Simulation summary

According to r2SCAN meta-GGA, RhV<sub>3</sub> in Immm, No. 71 has a L* value of 83, a redness (a*) of 2, a CIE b* of 5 and a C* of 5.
At the r2SCAN meta-GGA level, ZnAuCu<sub>2</sub> in P4/mmm, No. 123 shows a L* value of 84, a redness (a*) of 7, a CIE b* of 13 and a C* of 15.
According to r2SCAN+rVV10 shifted to the HSE06 gap, SnAl<sub>4</sub>Se<sub>7</sub> in Pmn2<sub>1</sub>, No. 31 has a refractive index for 589 nm light polarised parallel to the a-axis of 2.58, a n<sub>b</sub>(589 nm) of 2.56 and a c-axis refractive index at 589 nm of 2.64.
According to HSE06 hybrid DFT, HfYbRbF<sub>7</sub> in Cmcm, No. 63 has a computed energy gap of 2.03 eV.
According to r2SCAN meta-GGA, Mg2TaPt3Sb3 in Cc has an E<sub>hull</sub> of 0.0 meV per atom, a cohesive energy per atom of 4.75 eV per atom, a theoretical density of 10.52 g/cm3 and a ΔH<sub>f</sub> (incl. SOC) of -0.729 eV per atom.
According to r2SCAN meta-GGA, AlGa<sub>4</sub>Ni<sub>3</sub>Y<sub>2</sub> in P-4m2, No. 115 has a C11 of 159 GPa, a C12 of 77.0 GPa, a C13 of 97.1 GPa, a C33 of 166 GPa, a C44 of 53.1 GPa and a C66 of 39.9 GPa.
According to r2SCAN meta-GGA, RuMnTiSi in F-43m, No. 216 has an average partial charge on titanium by Bader partitioning of 1.34 e, an average partial charge on manganese by Bader partitioning of -0.03 e, an average partial charge on ruthenium by Bader partitioning of -1.19 e and an average partial charge on silicon by Bader partitioning of -0.12 e.
According to r2SCAN meta-GGA, ZnNi<sub>3</sub>Sc<sub>4</sub> in P4/mmm, No. 123 has a Drude plasma frequency of 5.31 eV, a r.m.s. Fermi speed of 5.05 ×10⁵ m/s, an interconnect figure of merit ρλ of 8.99 ×10⁻¹⁶ Ω m², an ω<sub>p</sub>,min of 5.19 eV, a maximum plasma frequency of 5.37 eV and a ρλ product along the best axis of 8.81 ×10⁻¹⁶ Ω m².
At the r2SCAN meta-GGA level, PtRh<sub>2</sub>W<sub>2</sub> in C2/c, No. 15 shows a Fermi-level DOS including spin-orbit effects of 0.68 per eV per atom and a cohesive energy with SOC of 6.33 eV per atom.
According to r2SCAN+SOC, PaK<sub>3</sub>Ge<sub>2</sub>O<sub>8</sub> in P-3m1, No. 164 has a r²SCAN energy gap with spin-orbit interaction of 2.59 eV.
At the r2SCAN meta-GGA level, Zn<sub>2</sub>GeSiAs<sub>4</sub> in I-42m, No. 121 shows a main component V<sub>zz</sub> of the EFG tensor at Zn of -1.17 ×10²¹ V/m², a (V<sub>xx</sub> − V<sub>yy</sub>)/V<sub>zz</sub> at the Zn site of 0.00, a magnitude of C<sub>Q</sub>(Zn) of 3.46 MHz, a max. NQR freq. (Zn) of 1.04 MHz, a main component V<sub>zz</sub> of the EFG tensor at Ge of 0.73 ×10²¹ V/m² and a (V<sub>xx</sub> − V<sub>yy</sub>)/V<sub>zz</sub> at the Ge site of 0.00.
At the r2SCAN+rVV10 level, Na2PaI8 in C2/m shows a NN Pa–I separation of 2.94 Å and a NN Na–I separation of 3.07 Å.
At the r2SCAN+rVV10 level, ruthenium-99 Mössbauer spectra of Bi<sub>4</sub>Ru in P4/nbm, No. 125 shows a Ru IS vs. Ru metal of -0.69 mm/s, a Ru quadrupole coupling constant of -0.23 mm/s, a main component V<sub>zz</sub> of the EFG tensor at Ru of -3.00 ×10²¹ V/m² and a (V<sub>xx</sub> − V<sub>yy</sub>)/V<sub>zz</sub> at the Ru site of 0.00.
At the HSE06 hybrid DFT level, Ca2Cu2ZrS5 in C2/m shows a computed energy gap of 0.85 eV.
According to r2SCAN+rVV10 shifted to the HSE06 gap, CsTlSc2Br8 in R-3 has an ordinary index n<sub>o</sub> at 589 nm (E ⊥ c) of 1.88 and a c-axis refractive index at 589 nm of 1.87.
According to r2SCAN meta-GGA, HfMg<sub>5</sub> in P4/mmm, No. 123 has a C11 of 102 GPa, a C12 of 11.2 GPa, a C13 of 39.8 GPa, a C33 of 60.2 GPa, a C44 of 59.1 GPa and a C66 of 20.0 GPa.
According to r2SCAN+rVV10, YSbTe in I4/mmm has a density of states at the Fermi level of 0.13 per eV per atom.
According to r2SCAN+U, NiAg<sub>3</sub>F<sub>6</sub> in P2<sub>1</sub>/c, No. 14 has an n-type DOS effective mass of 4.3 m0, a conduction band effective density of states N<sub>c</sub> at room temperature of 2.2e+20 cm^-3, a spacing of the two lowest conduction bands in the spin channel of the CBM of 0.00 eV, an E<sub>CBM</sub>(opposite spin) − E<sub>CBM</sub> of 1.83 eV, a hole effective mass of 20 m0 and a m<sub>dh</sub>* of 23 m0.
At the r2SCAN+rVV10 level, AcLa<sub>2</sub>Cs<sub>3</sub>Se<sub>6</sub> in C2/m, No. 12 shows a main component V<sub>zz</sub> of the EFG tensor at La of 4.23 ×10²¹ V/m², a (V<sub>xx</sub> − V<sub>yy</sub>)/V<sub>zz</sub> at the La site of 0.02, a magnitude of C<sub>Q</sub>(La) of 21.1 MHz, a max. NQR freq. (La) of 4.52 MHz, a main component V<sub>zz</sub> of the EFG tensor at Ac of 13.1 ×10²¹ V/m² and a (V<sub>xx</sub> − V<sub>yy</sub>)/V<sub>zz</sub> at the Ac site of 0.02.
At the r2SCAN meta-GGA level, antimony-121 Mössbauer spectra of α-sodium antimony disulfide shows a Sb Mössbauer isomer shift with respect to InSb of -4.98 mm/s, a Sb quadrupole coupling constant of 10.72 mm/s, a main component V<sub>zz</sub> of the EFG tensor at Sb of -24.5 ×10²¹ V/m² and a (V<sub>xx</sub> − V<sub>yy</sub>)/V<sub>zz</sub> at the Sb site of 0.80.
At the HSE06 hybrid DFT level, GaSI in Pca21 shows a computed lowest direct bandgap of 3.22 eV, a computed E<sub>g</sub>^SOC of 2.91 eV and a computed minimum vertical band gap in the presence of SOC of 2.91 eV.
At the r2SCAN+U level, MgCoSi2O6 in C2/c shows a ⟨μ<sub>spin</sub>(Co)⟩ including induced moments of 3 μB.
At the r2SCAN shifted to the HSE06 gap level, indium tellurate in P4<sub>2</sub>/mnm, No. 136 shows an ordinary index n<sub>o</sub> at 589 nm (E ⊥ c) of 1.98 and a c-axis refractive index at 589 nm of 2.04.
At the r2SCAN meta-GGA level, Au<sub>2</sub>Y<sub>3</sub>La in Pmc2<sub>1</sub>, No. 26 shows a ħω_p (intraband, unscreened) of 2.35 eV, a minimum Drude plasma frequency over polarization directions of 1.72 eV, an energy of the lowest-lying plasmon of 11.99 eV, a localized surface plasmon resonance quality factor −ε<sub>1</sub>/ε<sub>2</sub> at 633 nm of 0.21, a solar absorptance of an opaque sample of 45 % and a visible light transmittance of a 10 nm film of 31 %.
According to r2SCAN meta-GGA, GaTi<sub>6</sub>C in R-3, No. 148 has a main component V<sub>zz</sub> of the EFG tensor at Ti of -5.15 ×10²¹ V/m², a (V<sub>xx</sub> − V<sub>yy</sub>)/V<sub>zz</sub> at the Ti site of 0.35, a magnitude of C<sub>Q</sub>(Ti) of 30.8 MHz, a max. NQR freq. (Ti) of 6.51 MHz, a main component V<sub>zz</sub> of the EFG tensor at Ga of 2.09 ×10²¹ V/m² and a (V<sub>xx</sub> − V<sub>yy</sub>)/V<sub>zz</sub> at the Ga site of 0.00.
At the r2SCAN meta-GGA level, K2SbClF6 in P1 shows a hole effective mass along a direction 4° from [110] of 7.8 m0 and a hole effective mass along a direction 3° from [1−10] of 9.4 m0.
At the r2SCAN+SOC level, TiAg<sub>2</sub>SrF<sub>8</sub> in P2/m, No. 10 shows a r²SCAN energy gap with spin-orbit interaction of 1.87 eV.
According to r2SCAN meta-GGA, Nb12Sn3Sb in Pmmm has an absorption cross section per unit volume of a small sphere in water from 400 to 700 nm of 11 μm²/μm³ and an absorption cross section per unit volume of a small sphere in water from 700 to 1350 nm of 3.9 μm²/μm³.
According to r2SCAN+rVV10, CuCs<sub>2</sub>Cl<sub>3</sub> in C2/c, No. 15 has an effective mass of electrons of 0.43 m0.
According to r2SCAN+rVV10, SrPd2Bi in R-3m has a formation energy of -0.60 eV per atom.
According to r2SCAN+U, MnOF in C2/m, No. 12 has a number of electrons in occupied 3d states per Mn atom of 4.9, a Mn 3d-band center vs. VBM (occupied states) of -3.32 eV, a number of electrons in occupied 2p states per O atom of 5.1, an O 2p-band center vs. VBM (occupied states) of -2.83 eV, a number of electrons in occupied 2p states per F atom of 5.7 and a F 2p-band center vs. VBM (occupied states) of -4.58 eV.
According to r2SCAN meta-GGA, PtNi<sub>3</sub>O in Pm-3m, No. 221 has a number of electrons in occupied 3d states per Ni atom of 8.7, a Ni 3d-band center vs. E<sub>F</sub> (occupied states) of -1.95 eV, a number of electrons in occupied 5d states per Pt atom of 9.2, a Pt 5d-band center vs. E<sub>F</sub> (occupied states) of -2.86 eV, a number of electrons in occupied 2p states per O atom of 5.0 and an O 2p-band center vs. E<sub>F</sub> (occupied states) of -7.86 eV.